Computed values

Hf2ON2 in P1; DFT (r2SCAN); distance to the next valence band: 0.03 eV
AgTaO3 in R3c; hybrid DFT (HSE06); calculated band gap: 3.45 eV
Pd6SnTe2 in I4mm; DFT (r2SCAN); absorption of a small sphere in water (400 to 700 nm): 23 μm²/μm³; absorption of a small sphere in water (700 to 1350 nm): 4.2 μm²/μm³
MgPa2S5 in Pbam; DFT (r2SCAN); electron mass (along c): 1.1 m_e; electron mass (along b): 1.4 m_e; electron mass (along a): 2.4 m_e
La2NiPd3Ga2 in P3m1; DFT (r2SCAN); field gradient Vzz (Ni): 4.30 ×10²¹ V/m²; field gradient's asymmetry (Ni): 0.00; quadrupole coupling size (Ni): 16.9 MHz; highest NQR line (Ni): 8.43 MHz
La2HfO5 in Pnma; DFT (r2SCAN); elastic constant (C44): 71.0 GPa; elastic constant (C55): 44.4 GPa; elastic constant (C66): 62.1 GPa
HoGa3 in R-3m; DFT (r2SCAN); plasma frequency: 4.15 eV; rms Fermi velocity: 6.47 ×10⁵ m/s; resistivity times mean free path: 20.5 ×10⁻¹⁶ Ω m²; lowest plasma frequency: 3.84 eV; highest plasma frequency: 4.72 eV; resistivity times mean free path along best axis: 17.2 ×10⁻¹⁶ Ω m²
Sr5MnS6 in C2/m; r2SCAN+rVV10; elastic constant (C11): 103 GPa; elastic constant (C12): 32.2 GPa; elastic constant (C13): 38.8 GPa; elastic constant (C22): 99.7 GPa; elastic constant (C23): 38.1 GPa; elastic constant (C33): 95.5 GPa
Li2TaSbO6 in R3; r2SCAN shifted to the HSE06 gap; refractive index at 589 nm (across c): 2.02; refractive index at 589 nm (along c): 2.04
YbPd2SiP in I4mm; DFT (r2SCAN); width of hyperbolic range: 0.00 eV; mean interband ε2 from 800 to 2500 nm: 29
Sr2ScGaSe5 in Cmc21; r2SCAN+rVV10; mean Bader basin volume (Sr): 19.1 Å³; mean Bader basin volume (Sc): 10.9 Å³; mean Bader basin volume (Ga): 14.0 Å³; mean Bader basin volume (Se): 33.4 Å³
Tl3U2TiSe6 in C2/m; r2SCAN+rVV10; volume: 27.7 Å³ per atom
FeCo3 in I4/mmm; DFT (r2SCAN); plasma frequency: 7.00 eV; rms Fermi velocity: 5.88 ×10⁵ m/s; resistivity times mean free path: 7.20 ×10⁻¹⁶ Ω m²; lowest plasma frequency: 6.86 eV; highest plasma frequency: 7.07 eV; resistivity times mean free path along best axis: 6.77 ×10⁻¹⁶ Ω m²
Li2Cu2US4 in C2/m; DFT (r2SCAN); band centre from the valence band top (filled shells, S 3p): -3.96 eV
NaTl3Ce2Se6 in C2/m; r2SCAN+rVV10; electron density of states mass: 29 m_e; effective density of conduction states at 300 K: 3.8e+21 per cm³; distance to the next conduction band: 0.00 eV; hole mass: 0.84 m_e; hole density of states mass: 0.92 m_e; effective density of valence states at 300 K: 2.2e+19 per cm³
ordered Cs1.5RbK0.5As in P3m1; r2SCAN+rVV10; electron density of states mass: 0.19 m_e; effective density of conduction states at 300 K: 2e+18 per cm³; distance to the next conduction band: 1.77 eV; hole mass: 2.4 m_e; hole density of states mass: 4.4 m_e; effective density of valence states at 300 K: 2.3e+20 per cm³
YUS3 in Pnma; hybrid DFT (HSE06); calculated least direct gap: 0.36 eV
C17H16N2 in P-1; r2SCAN+rVV10 shifted to the HSE06 gap; refractive index at 589 nm (at 42° from a): 1.68; refractive index at 589 nm (at 44° from b): 1.88; refractive index at 589 nm (at 40° from c): 1.98
RbLiSeO3·2H2O in P1; hybrid DFT (HSE06); calculated band gap: 5.98 eV
YPd3B in P4mm; DFT (r2SCAN); states at the Fermi level per eV per atom of its element (Y 4d): 0.25; states at the Fermi level per eV per atom of its element (Pd 4d): 0.078; states at the Fermi level per eV per atom of its element (B 2p): 0.23
Sc6MnNi5 in Pmma; DFT (r2SCAN); mean Bader charge (Sc): 1.46 e; mean Bader charge (Mn): -0.77 e; mean Bader charge (Ni): -1.59 e
RhCu in Pmmn; DFT (r2SCAN); states at the Fermi level per eV per atom of its element (Rh 4d): 1.56; states at the Fermi level per eV per atom of its element (Cu 3d): 0.35
InSn2 in I4/mmm; DFT (r2SCAN) (remark: elastically unstable); density: 7.21 g/cm³
Sc6Pd5Zn in Cmmm; DFT (r2SCAN); interband ε2 (3 eV): 5.6; interband ε2 (5 eV): 13
TiNi2Ga2 in Pmmn; DFT (r2SCAN); states at the Fermi level: 0.41 per eV per atom
Na6ZrO5 in I4mm; hybrid DFT (HSE06); calculated band gap: 4.12 eV
Ni2Mn3Nb(PO4)6 in P1; r2SCAN+U; formation energy: -2.30 eV per atom
Sr2PbO4-type manganese orthogermanate; r2SCAN+U; electron density of states mass: 0.32 m_e; effective density of conduction states at 300 K: 4.6e+18 per cm³; distance to the next conduction band of its spin: 1.53 eV; hole mass: 2.2 m_e; hole density of states mass: 5.4 m_e; effective density of valence states at 300 K: 3.1e+20 per cm³
K2MgI2Br2 in C2/m; hybrid DFT (HSE06); calculated least direct gap: 4.64 eV; calculated band gap with spin-orbit coupling: 4.41 eV; calculated least direct gap with spin-orbit coupling: 4.41 eV
NiPdAs4 in P21/c; DFT (r2SCAN); volume: 17.1 Å³ per atom
CuAlIBr3 in P1; r2SCAN+rVV10 shifted to the HSE06 gap; refractive index at 589 nm (at 33° from c): 1.93; refractive index at 589 nm (at 18° from a): 1.95; refractive index at 589 nm (at 55° from b): 1.98
TiTaFeIr in F-43m; DFT (r2SCAN); site moments (Ti): -0.20 μB; site moments (Ta): -0.13 μB; site moments (Fe): 2.08 μB; site moments (Ir): 0.19 μB